Simulation summary

- Ta$_2$NbN$_3$ in Amm2: PBEsol+DMFT largest lasting moment of a d shell in the paramagnet 0.000 μB, largest instantaneous moment of a d shell 1.569 μB, mass enhancement of the quasiparticles 1.029